Calculated properties

Formula	System	Theory	Instantaneous restoring force experienced by the SiF moiety at time 102.99 fs [eV/Å]	Instantaneous restoring force experienced by the SiF moiety at time 125.84 fs [eV/Å]
initially bare Si(100), with buckled dimers (p(2×2)), then modified (added F: 6.8 per nm²)	recoil ejection of SiF from the surface, kick along the outward normal to the group SiF as a whole, which has 3 Si-Si bonds to the surface and whose Si lies 1.51 Å below the highest atom, 1.18 nm² cell at 0 K, one trajectory after a recoil of 8.498 eV	r2SCAN molecular dynamics	0.61	0.41